Simulation summary

Q: What does B3LYP-D4/C-PCM give for the first transition state in the aqueous cleavage of the Si-Sb bond of SiH2(OH)-SbH2 (a cluster model of antimony-doped silicon) by F⁻ (3 further explicit waters, etchant at 1 mol/L, associative path; at this point: Si-F forms)?
A: The Si-Sb distance (bond to the leaving group) is 2.596 Å, the magnitude of the imaginary frequency is 55 cm-1, the Si-F distance (forming bond) is 2.288 Å and the angle between the forming bond and the bond to the leaving group is 77 degrees.